formula; space group; case; method; remark; result
Nb2AlC MAX phase; P63/mmc, hexagonal; Cr_{Al} defect, 1 in every 8 substituted; r2SCAN+rVV10; -; "electronic DOS in a window of about ±0.4 eV centered on the Fermi energy 0.384 states/eV per atom; DOS spin polarization near EF 5.47 %; total spin magnetic moment of the cell 3.112 Bohr magnetons; maximum local spin moment 3.576 Bohr magnetons"
PdAl2; -; thin (110)-oriented layer, ≈15 Å thick, Al → Ga substitution at the outermost Al sites; GGA-PBEsol; -; "average nearest-neighbor distance ⟨dNN⟩ 2.528 Å; thickness excluding van der Waals radii 12.43 Å; dNN between a substituted site and the rest of the film 2.520 Å"
trigonal TiCo2NiSi5; P3m1, trigonal; Nb_{Ti} defect, 1 in every 4 substituted; DFT-LDA; -; electronic DOS in a window of about ±0.4 eV centered on the Fermi energy 0.404 states/eV per atom
In3Sn4; I4/mmm; Ga substituting for In (next to 8 In and 4 Sn), 1 in 15; GGA-PBEsol; -; substitutional energy 0.1 eV
tetragonal ordered Mg0.5Hg0.25Zn0.25Se; I-42m, tetragonal; -; HSE06 hybrid DFT; -; harmonic average of the effective mass of holes over crystal directions 0.362 m0
CaI2; -; 2D form; r2SCAN meta-GGA; -; valence band maximum below the vacuum level 7.1 eV
triclinic ordered Sn0.0625Ge0.1875Si0.75; P1, triclinic; V_{Ge}^0 defect (site 1 of 3), 48-atom simulation cell; GGA-PBEsol; -; calculated energy separation between the highest filled and lowest empty states 0.000 eV
tetragonal Nb5Mn4Ru; P4/mmm, tetragonal; Ni_{Ru} defect, 1 in every 4 substituted; r2SCAN+rVV10; -; "electronic DOS in a window of about ±0.4 eV centered on the Fermi energy 0.503 states/eV per atom; DOS spin polarization near EF -2.19 %; total spin magnetic moment of the cell 0.925 Bohr magnetons; maximum local spin moment 0.426 Bohr magnetons"
vacancy-ordered double perovskite Rb2PtCl6; -; Sr_{Rb} defect, 1 in every 8 substituted; GGA-PBEsol; doubtful; "total spin magnetic moment of the cell 0.200 Bohr magnetons; maximum local spin moment 0.023 Bohr magnetons"
hexagonal RhAl2 (10-10); P-62m, hexagonal; slab thickness = 18.4 Å; GGA-PBEsol; -; electronic DOS in a window of about ±0.2 eV centered on the Fermi energy 0.382 states/eV per atom
monoclinic Ru2Ir2Co5Pt; C2/m, monoclinic; -; GGA-PBEsol; -; "electronic DOS in a window of about ±0.4 eV centered on the Fermi energy 1.377 states/eV per atom; DOS spin polarization near EF -13.54 %; maximum local spin moment 1.543 Bohr magnetons"
hexagonal Pd2AuZn6 (10-10); P-62m, hexagonal; slab thickness = 12.7 Å; r2SCAN meta-GGA; -; surface energy γ 1.2 J m-2
tetragonal Y3AgZn2 (101); P4/mmm, tetragonal; slab thickness = 6.7 Å; GGA-PBEsol; -; WF 3.4 eV
Heusler LiNi2Ge; Fm-3m, cubic; -; GGA-PBEsol; -; electronic DOS in a window of about ±0.4 eV centered on the Fermi energy 0.584 states/eV per atom
cubic LaYRuCu (110); F-43m, cubic; slab thickness = 4.9 Å; r2SCAN meta-GGA; -; electronic DOS in a window of about ±0.2 eV centered on the Fermi energy 0.673 states/eV per atom
rhombohedral Cu3TeS3F; R3m, rhombohedral; Cu_{S}^0 defect, 32-atom simulation cell; HSE06 hybrid DFT; -; "calculated largest Eg near the Fermi energy 0.387 eV; calculated energy separation between the highest filled and lowest empty states 0.000 eV"
TaNb11; -; (001) film, about 15 Å thick, with Cr for the outermost Nb; GGA-PBEsol; -; WF 3.9 eV
orthorhombic CsRb2TaS2Se2; Fmm2, orthorhombic; -; MACE-MPA-0 (machine-learned potential); -; compression modulus 15 GPa
PdAu2Sn4; C2/m; (110) surface, 11.7 Å film; BEEF-vdW; -; WF 4.5 eV
21R-SiC; R3m, rhombohedral; In_{Si} defect (site 5 of 7), In doping level: 14.3%; r2SCAN meta-GGA; doubtful; "total spin magnetic moment of the cell 0.235 Bohr magnetons; maximum local spin moment 0.155 Bohr magnetons"
tetragonal Ru2NiCuAl4 (100); I4mm, tetragonal; slab thickness = 6.0 Å; HSE06 hybrid DFT; -; calculated E_gap 0.0 eV
InSeO3F; P-1; -; WC; -; harmonic average of the effective mass of holes over crystal directions 1.907 m0
BiBr; P-1; Sn substituting for Bi (site 3 of 4), 1 in 16; DFT-LDA; doubtful; "total spin magnetic moment of the cell 0.095 Bohr magnetons; maximum local spin moment 0.020 Bohr magnetons"
TaMoSi; -; thin (010)-oriented layer, ~12 Å thick ({100} of the parent tetragonal lattice), outermost Ta replaced by V; HSE06 hybrid DFT; -; calculated E_gap 0.0 eV